First-principles data

At the DFT (PBEsol) level, Co$_{6}$HfZr$_{2}$Si$_{6}$ (C2/m, No. 12) (strained +1.8% in shear between [010] and [001]) shows a DOS within ~0.4 eV of E$_{F}$ of 0.572 states/eV per atom, an energy difference ΔE with respect to the unstrained lattice of 1.896 meV per atom and a shear stress component of 2.570 GPa.
At the HSE06 hybrid DFT level, Si$_{5}$C (Fmmm, No. 69) shows a DOS within ~0.4 eV of E$_{F}$ of 0.076 states/eV per atom.
At the WC level, Nb2Co5NiAl4 (I4/mmm) shows a DOS within ~0.4 eV of E$_{F}$ of 0.584 states/eV per atom.
At the OFR2 level, MnAl$_{12}$ (Im$\bar{3}$, No. 204) (external pressure of 20 GPa) shows a DOS within ~0.4 eV of E$_{F}$ of 0.232 states/eV per atom.
According to HISS, Ta$_{2}$Ag$_{9}$Ni (P4/mmm, No. 123) has a DOS within ~0.4 eV of E$_{F}$ of 0.352 states/eV per atom and a spin polarization around the Fermi energy of -8.77 %.
At the r2SCAN meta-GGA level, TaNb$_{2}$WC$_{4}$ (R3m, No. 160) (R3m configuration, 10% heteroatomic pairs) shows a DOS within ~0.4 eV of E$_{F}$ of 0.370 states/eV per atom.
According to r2SCAN+rVV10, HfNbS$_{4}$ (P$\bar{3}$m1, No. 164) (keeping the HfNbSe$_{4}$ lattice) has a DOS within ~0.4 eV of E$_{F}$ of 0.384 states/eV per atom.
According to MS-PBEl, TaNbCN (P2$_{1}$/m, No. 11) has a DOS within ~0.4 eV of E$_{F}$ of 0.293 states/eV per atom.